## Bi2S3 (C2/m)
HSE06 + SOC results
undoped conductivity over relaxation time (best conducting, 300 K): 1.7e-05 ×10¹⁸ per Ω m s
undoped conductivity over relaxation time (best conducting, 600 K): 0.018 ×10¹⁸ per Ω m s
undoped conductivity over relaxation time (best conducting, 900 K): 0.24 ×10¹⁸ per Ω m s
undoped conductivity over relaxation time (second, 300 K): 9.3e-06 ×10¹⁸ per Ω m s
undoped conductivity over relaxation time (second, 600 K): 0.0093 ×10¹⁸ per Ω m s
undoped conductivity over relaxation time (second, 900 K): 0.12 ×10¹⁸ per Ω m s

## CsLuCdTe3 (Cmcm)
HSE06 + SOC results
undoped conductivity over relaxation time (900 K): 3.8e-05 ×10¹⁸ per Ω m s

## BiScTe3 (R3m)
HSE06 + SOC results
undoped conductivity over relaxation time (300 K): 0.62 ×10¹⁸ per Ω m s
undoped conductivity over relaxation time (600 K): 1.6 ×10¹⁸ per Ω m s
undoped conductivity over relaxation time (900 K): 2.9 ×10¹⁸ per Ω m s

## AgAlSnTe4 (I-4)
r2SCAN + SOC results
remark: The undoped crystal's own electrons and holes change the coefficient by 10 μV/K or more up to 10¹⁹ per cm³ at 900 K, and the second set's often at heavier doping and lower temperature too. Those values hang on the gap, and on giving electrons and holes the same relaxation time. r2SCAN usually makes a gap too narrow. HSE06 gives these bands a gap of 0.96 eV
undoped conductivity over relaxation time (300 K): 1e-05 ×10¹⁸ per Ω m s
undoped conductivity over relaxation time (600 K): 0.0079 ×10¹⁸ per Ω m s
undoped conductivity over relaxation time (900 K): 0.10 ×10¹⁸ per Ω m s

## MgHgCd2S4 (I-42m)
r2SCAN + SOC results
undoped conductivity over relaxation time (a, 900 K): 0.00030 ×10¹⁸ per Ω m s
undoped conductivity over relaxation time (c, 900 K): 0.00028 ×10¹⁸ per Ω m s

## Ba2Bi2O2S3 (C2/m)
HSE06 + SOC results
undoped conductivity over relaxation time (900 K): 0.00015 ×10¹⁸ per Ω m s

## ZrOTe (P4/nmm)
HSE06 + SOC results
undoped conductivity over relaxation time (600 K): 0.00043 ×10¹⁸ per Ω m s
undoped conductivity over relaxation time (900 K): 0.025 ×10¹⁸ per Ω m s

## CdSnSbAs (I2_12_12_1)
HSE06 + SOC results
undoped conductivity over relaxation time (300 K): 0.35 ×10¹⁸ per Ω m s
undoped conductivity over relaxation time (600 K): 0.98 ×10¹⁸ per Ω m s
undoped conductivity over relaxation time (900 K): 1.9 ×10¹⁸ per Ω m s

## Au2SbS2 (C2/m)
HSE06 + SOC results
undoped conductivity over relaxation time (best conducting, 600 K): 0.00027 ×10¹⁸ per Ω m s
undoped conductivity over relaxation time (best conducting, 900 K): 0.024 ×10¹⁸ per Ω m s
undoped conductivity over relaxation time (second, 600 K): 6.8e-05 ×10¹⁸ per Ω m s
undoped conductivity over relaxation time (second, 900 K): 0.0058 ×10¹⁸ per Ω m s
undoped conductivity over relaxation time (third, 600 K): 1.8e-05 ×10¹⁸ per Ω m s
undoped conductivity over relaxation time (third, 900 K): 0.0012 ×10¹⁸ per Ω m s

## Nb5Ga13 (Cmmm)
r2SCAN + SOC results
remark: The undoped crystal's own electrons and holes change the coefficient by 10 μV/K or more up to 10²¹ per cm³ at 300 K, up to 10²¹ at 600 K and up to 10²¹ at 900 K, and the second set's often at heavier doping and lower temperature too. Those values hang on the overlap, and on giving electrons and holes the same relaxation time. HSE06 gives these bands no gap
undoped conductivity over relaxation time (300 K): 160 ×10¹⁸ per Ω m s
undoped conductivity over relaxation time (600 K): 160 ×10¹⁸ per Ω m s
undoped conductivity over relaxation time (900 K): 150 ×10¹⁸ per Ω m s

## RuMo2Se4 (P-1)
r2SCAN + SOC results
remark: The undoped crystal's own electrons and holes change the coefficient by 10 μV/K or more up to 10¹⁸ per cm³ at 600 K and up to 10¹⁹ at 900 K, and the second set's often at heavier doping and lower temperature too. Those values, of which some even have their sign reversed, hang on the gap, and on giving electrons and holes the same relaxation time. r2SCAN usually makes a gap too narrow. HSE06 gives these bands a gap of 0.85 eV
undoped conductivity over relaxation time (third, 300 K): 2.5e-05 ×10¹⁸ per Ω m s
undoped conductivity over relaxation time (third, 600 K): 0.014 ×10¹⁸ per Ω m s
undoped conductivity over relaxation time (third, 900 K): 0.16 ×10¹⁸ per Ω m s

## Ag2CdSnTe3S (Cm)
r2SCAN + SOC results
remark: The undoped crystal's own electrons and holes change the coefficient by 10 μV/K or more up to 10¹⁸ per cm³ at 300 K, up to 10¹⁹ at 600 K and up to 10²⁰ at 900 K, and the second set's often at heavier doping and lower temperature too. Those values, of which some even have their sign reversed, hang on the gap, and on giving electrons and holes the same relaxation time. r2SCAN usually makes a gap too narrow. HSE06 gives these bands a gap of 0.57 eV
undoped conductivity over relaxation time (300 K): 0.026 ×10¹⁸ per Ω m s
undoped conductivity over relaxation time (600 K): 0.39 ×10¹⁸ per Ω m s
undoped conductivity over relaxation time (900 K): 1.3 ×10¹⁸ per Ω m s